- InSrF₅ (space group C2/c): r2SCAN quadrupole coupling size (In) 203 MHz, highest NQR line (In) 32.0 MHz